Calculated properties

A neutral In-on-Pd antisite in tetragonal ZrPdIn2 (space group P4/mmm) (simulation box of 32 atoms) was studied in r2SCAN+SOC, where its mean density of states in a window of roughly ±0.4 eV centred on E_F equals 0.381 states/eV per atom.

the (010) monoclinic In2Ga2N3As surface (space group Cm) (6.8 Å slab) was studied in GGA-PBEsol, where its conduction band minimum below the vacuum level equals 4.49 eV.